Computed values

## Os2Al3 [I4/mmm], Os-on-Al antisite defect, Wyckoff position 2a of Al
RPBE + dilute-defect thermodynamics results
remark: not checked against measurements
effective formation energy at low temperature (stoichiometric crystal): 1.29 eV

## fifth transition state in the aqueous cleavage of the Si-N bond of Si(OSiH3)(NH2)2-NHSiH3 (a cluster model of silicon oxynitride) by HF with H3O⁺, 3 further explicit waters, etchant at 1 mol/L, its parts already together, associative path; at this point: 2 H transfers
ωB97M-V/SMD//B3LYP-D4 results
Si-N Wiberg bond order (bond to the leaving group): 0.59
intrinsic atomic orbital charge on the central Si: 1.80 e
intrinsic atomic orbital charge on the leaving N: -1.11 e

## CH2 adsorbed on α-cristobalite SiO2(101) with 4.9 single silanols per nm², coverage 0.61 per nm², intact
r2SCAN+rVV10 results
remark: at best metastable, as a reacted form is lower in r2SCAN+rVV10
net Bader charge on the adsorbate: -0.15 e
vacuum level shift on adsorption: -0.16 eV
magnitude of the adsorbate's Hirshfeld spin moment: 0.00 μB

## the gas-phase reaction [TaCl5]2 → 2 TaCl5
ωB97M-V//PBE0-D3(BJ) results
remark: not checked against measurements
dissociation enthalpy at 298 K: 64.1 kJ/mol
Gibbs energy of reaction at 298 K and 1 bar: 9 kJ/mol
Gibbs energy of reaction at 500 K and 1 bar: -31 kJ/mol
Gibbs energy of reaction at 700 K and 1 bar: -69 kJ/mol

## gas-phase dissociative electron attachment e⁻ + SiH(NHMe) → SiH + NHMe⁻
B2GP-PLYP-D3(BJ)//ωB97X-D3(BJ) results
remark: not checked against measurements
thermochemical threshold energy at 0 K: 3.93 eV

## single gas-phase pair of neutral Kr and I atoms, energetically lowest electronic state obtained
scalar-relativistic r2SCAN results
highest occupied orbital energy (1.3 Å apart): -2.46 eV
highest occupied orbital energy (1.4 Å apart): -2.42 eV
highest occupied orbital energy (1.5 Å apart): -2.39 eV
highest occupied orbital energy (1.6 Å apart): -2.37 eV
highest occupied orbital energy (1.8 Å apart): -2.40 eV
highest occupied orbital energy (2 Å apart): -3.17 eV

## MoOCl4/Mo(110), clean surface, coverage 0.89 per nm², reacted: split into MoOCl (on Mo) and 3 × Cl (on Mo), 3 Mo-Cl bonds opened
rev-vdW-DF2 results
remark: the same calculation in r2SCAN+rVV10 missed its lab check
reactive adsorption energy from the gas (negative if exothermic): -8.03 eV

## IrAl thermal ALD (Ir(acac)(CO)2 → AlCl3 → H2) on Al/Ir-terminated IrAl(110), doses: 10 Pa for 2 s then 100 Pa for 10 s then 100 Pa for 10 s, with 5 s purges, acac: acetylacetonate
a mean-field microkinetic model on rev-vdW-DF2 (worse than guessing on published processes) results
remark: this model missed its lab check; growth from the precursor alone may be false; the model has no sink for the precursor's carbon, so any that stays limits growth; no sign that the precursor is stable; rests on which adsorbates are assumed to crowd each other; the precursor may go on decomposing, so the real window may end far lower; the film may be impure; near this end, the cycles swing, perhaps falsely, and their mean is taken
highest temperature of the ALD window (scanned from 50 to 400 °C): 400 °C

## gaseous bis(cyclopentadienyl)ruthenium (RuCp2), C atom (bonded to H, 2 C and Ru; one of 10 alike), isolated, in vacuum
r2SCAN ΔSCF on r2SCAN+rVV10 geometries results
remark: its lab check passed, but lacked some of these elements
core-level C 1s binding energy (from the vacuum level, calibrated to one measured line): 290.08 eV
core-level C 1s binding-energy shift (relative to C bonded to 4 H in gaseous CH4): -0.76 eV
initial-state part of the C 1s shift (relative to C bonded to 4 H in gaseous CH4): 0.90 eV
final-state (screening) part of the C 1s shift (relative to C bonded to 4 H in gaseous CH4): -1.66 eV

## gaseous Si(nPr)F3⁻, doublet, anion of: trifluoro(propyl)silane
ωB97X-D3(BJ) results
remark: the ion is at best metastable
lowest Hirshfeld spin population on one F atom: 0.03
highest Hirshfeld spin population on one F atom: 0.10

## fluorine substituting for oxygen in amorphous InGaZnO4 generated with a cooling rate of 270 K/ps, in place of O that was bonded to Ga at 1.88 and 1.91 Å, Zn at 2.09 Å and In at 2.28 Å, Fermi energy at the conduction band edge, with respect to ½F2 and ½O2
DD-PBE0 results
remark: a learned potential made the glass; not checked against measurements; one site in one model; may include the glass's own relaxation
formation energy (charge +1): -0.16 eV

## monoclinic P21/c HfO2 with 6.25% cation-site Sr doping and 3.12% of O sites vacant for charge compensation, 0 GPa, Hf30Sr2O62 quasirandom supercell, single configuration
r2SCAN+rVV10 results
monoclinic angle: 98.4 degrees
volume per cation site: 34.92 Å³

## diamond cubic Si [Fd-3m], complex of a substitutional Zn dopant and Cu at an interstitial site, charge 0, spin 1/2, about Cs symmetry, nucleus: Zn with 4 Si at 2.27 to 2.55 Å and 1 Cu at 2.32 Å, part of the defect, 2.55 Å from the atom with the most spin
HSE06 results
remark: the isotropic part lacks core polarization
isotropic ⁶⁷Zn hyperfine coupling a: -6.76 MHz
axial ⁶⁷Zn hyperfine coupling b (A∥ = a + 2b): 7.35 MHz

## NiAl [Pm-3m], freestanding 1.21 nm (110) film, 6 layers of atoms, upper face decorated with ordered fluorine adatoms (8.6 nm⁻²), J ∥ [001], T = 300 K
r²SCAN results
remark: not checked against measurements
ballistic conductance per width: 13.7 G₀/nm
ballistic conductance per cross-sectional area: 0.875 ×10¹⁵ S/m²
ratio to the bulk's ballistic conductance per area: 0.886
ratio to the bulk's conductivity (at the same constant relaxation time): 0.568
ratio to the clean film's ballistic conductance (along the same crystal direction): 0.878

## Mo3Si [Pm-3n], Cu dopant on a Si site
r²SCAN results
remark: not checked against measurements
formation energy relative to that of Cu's most stable site (extreme Mo-rich limit, where a native defect costs no energy): 0.00 eV
formation energy relative to that of Cu's most stable site (extreme Si-rich limit, where a native defect costs no energy): 0.95 eV
formation energy relative to that of Cu's most stable site (chemical potentials midway between their two extremes): 0.00 eV

## wurtzite GaN [P63mc], Fe on Ga's site, charge +1, 4 unpaired electrons, no free-carrier scattering, 1e20 defects/cm³, averaged over directions
HSE06 (partly with r2SCAN force constants) + T-matrix and Boltzmann transport results
remark: the same calculation in r2SCAN missed its lab check on dopants that give free carriers; leaves out scattering by the defect's spin or reorientation; from a small supercell, whose images affect the defect strongly
lattice thermal conductivity at 300 K (with only the defect's mass change): 222 W/(m K)

## initially bare wurtzite ZnO(10-10), after adsorbing 1.5 HCl per nm², 1.34 nm² cell
HSE06//r2SCAN+rVV10 results
highest occupied level of the slab (relative to vacuum): -7.61 eV
lowest unoccupied level of the slab (relative to vacuum): -5.01 eV

## 4H-SiC, Ti at an interstitial site, 4H polytype, charge 0, spin 1, about Cs symmetry, nucleus: Si with 4 C at 1.87 to 1.98 Å and 1 Ti at 2.40 Å, 2.4 Å from the atom with the most spin
r2SCAN on HSE06 geometries results
remark: the ground state is unsure
net spin on the atom (in its Voronoi cell): 0.046 electrons

## rutile TiO2 with 1 Al for Ti and 1 interstitial H in 8 formula units, lowest arrangement found, (101) film clamped to the lattice of MoO2, space group P1, the ideal rutile cell's axes
r2SCAN+rVV10 results
remark: not checked against measurements; for one orientation of the dopants; undoped rutile TiO2 comes out much too soft; includes local shifts around the defects
mean polar displacement of Ti along a: 0.009 Å
mean polar displacement of Ti along b: 0.119 Å
mean polar displacement of Ti along c: 0.047 Å

## first intermediate in the aqueous cleavage of the Si-N bond of Si(NH2)2F-NHSiH3 (a cluster model of silicon nitride) by acid hydrolysis with H3O⁺, 1 further explicit water, etchant at 1 mol/L, associative path; at this point: adduct
ωB97M-V/SMD//B3LYP-D4 results
Si-N Wiberg bond order (bond to the leaving group): 0.78
intrinsic atomic orbital charge on the central Si: 1.82 e
intrinsic atomic orbital charge on the leaving N: -1.19 e
Si-O Wiberg bond order (new bond): 0.39

## amorphous phase of In-Ga-Zn-O with 1:1:2 cation stoichiometry, Zn atom (bonded to 4 O; 3.30 Å from the defect) at an O vacancy holding one H (charge -1; as H on metal; the missing O was bonded to 2 In and 2 Zn; nearest metals In at 1.7 Å, Zn at 1.9 Å, Zn at 2.0 Å, Zn at 2.6 Å and Zn at 3.3 Å)
r²SCAN results
remark: such values missed their lab check; a learned potential made the glass; it may ionize in a larger cell; metals trap two of the electrons, and in HSE06 such forms are almost never as stable as charge +1; includes a lasting rearrangement of the glass
quadrupole coupling C_Q of ⁶⁷Zn: -9.1 MHz
field-gradient asymmetry η: 0.47

## (0001) surface of β-Si3N4 with NH2 and NH coverages of 6.0 and 6.0 nm⁻², F atom (bonded to Si of the surface; accepting an H bond from N) of reacted F2 (split into FH2N (with NH2 from the slab, with no bond to the surface) and F (on Si)), surface coverage 0.67 nm⁻²
PBEsol ΔSCF on r2SCAN+rVV10 geometries results
remark: not checked against measurements; other products may be lower
core-level F 1s binding-energy shift (relative to F bonded to F in gaseous F2): -6.98 eV

## reaction Rh(acac)3* → Rh(CH3C(O)CHC(CH2)O)(acac)2* + H* on Si-terminated MnP-type RhSi(011) (axes b < a < c), acac: acetylacetonate
rev-vdW-DF2 results
remark: this method missed its lab check; the barrier may be too low, as DFT didn't follow the whole path
activation barrier from the adsorbed reactant: 0.82 eV
energy of the transition state relative to the gas-phase reactant: -0.88 eV

## gas-phase dissociation 1-C4F8 → C2F5 + C2F3, parent molecule: octafluoro-1-butene
r2SCAN-D4//ωB97X-D3(BJ) results
remark: not checked against measurements
bond dissociation energy at 0 K: 4.24 eV

## gaseous Ru(EtCp)Me, name: (ethylcyclopentadienyl)(methyl)ruthenium
ωB97M-V without VV10//ωB97X-D3(BJ) results
remark: not checked against measurements
mean static electronic polarizability: 18.5 Å³

## wurtzite GaN with Y on 16.7% of the cation sites, stress-free, one quasi-random Ga40Y8N48 cell
r2SCAN+rVV10 results
effective coordination number of Ga: 4.0
mean bond length of Ga: 1.959 Å
effective coordination number of Y: 4.0
mean bond length of Y: 2.214 Å
effective coordination number of N: 3.8
mean bond length of N: 1.978 Å

## clean (010)-oriented NiSi surface (Pnma convention, b shorter than a and c), surface Ni atom (bonded to 5 Si, and to Mo of the adsorbate; level with the adsorbate-free surface's top heavy atom) beside reacted Mo(CO)6 (split into C5MoO5 (on Ni and Si) and CO (on Ni)), surface coverage 0.89 nm⁻²
PBEsol ΔSCF on r2SCAN+rVV10 geometries results
remark: its lab check passed, but had no case like this; the thin slab distorts; the surface is metastable, as it has a lower form; its calibration, in a metal, may not carry over; other products may be lower
core-level Ni 2p3/2 binding energy (from the Fermi level, calibrated to one measured line): 852.77 eV

## a-InZnO (In:Zn = 5:1), O atom (neighbours In at 2.05 Å (which has 4 O), In at 2.06 Å (6 O), In at 2.07 Å (6 O); 2.53 Å from the defect) at interstitial H (charge -1; as H on metal; nearest metals Zn at 1.6 Å, In at 1.9 Å, In at 2.9 Å, Zn at 3.1 Å and In at 3.5 Å)
LAK ΔSCF on r2SCAN geometries results
remark: not checked against measurements; a learned potential made the glass; usually not the lowest form at this charge; without the cell's charged background, about 0.2 eV higher per unit of positive charge
core-level O 1s binding-energy shift (relative to its element's mean in the defect-free film): -0.52 eV

## single gas-phase pair of neutral Mn and Kr atoms, spin treatment: unrestricted, state: lowest found
scalar-relativistic r2SCAN results
net number of unpaired spins (3.25 Å apart): 5
net number of unpaired spins (3.5 Å apart): 5
net number of unpaired spins (3.75 Å apart): 5

## L12 Al3Sc(111) / 7 atomic planes of Ta-terminated rock-salt TaN(111) / L12 Al3Sc(111) junction, bottom layer first, near-coincidence cell with 4, 13 and 4 surface unit cells, strain no more than 2.1%, twist angles between neighbouring crystals' close-packed directions θ_1 = 14°, θ_2 = 14°, leads mutually twinned
LAK + Landauer transport results
remark: the same calculation in r2SCAN missed its lab check on sharp joins of pure metals; an idealized interface
specific resistance: 3.71 fΩ m²
mean electron reflection probability: 66.7 %
Landauer conductance per area: 0.1798 ×10¹⁵ S/m²

## single gas-phase pair of neutral S and Ni atoms, ΔE = E_pair − ΣE_atom, lowest electronic state identified
scalar-relativistic Hartree-Fock results
remark: not checked against measurements
interaction energy (0.5 Å apart): 860.6 eV
interaction energy (0.6 Å apart): 496.5 eV
interaction energy (0.7 Å apart): 278.2 eV
interaction energy (0.8 Å apart): 157.2 eV
interaction energy (0.9 Å apart): 93.19 eV
interaction energy (1 Å apart): 58.16 eV

## adsorbate-free Ru(0001) surface, ordered monolayer of the thiol C12H26S (R-SH → RS* + ½ H2, R = dodecyl), Γ = 4.54 molecules nm⁻², 2/cell
rev-vdW-DF2 results
remark: this kind of calculation missed its lab check; such changes were mostly too negative
change in work function on coating: -2.02 eV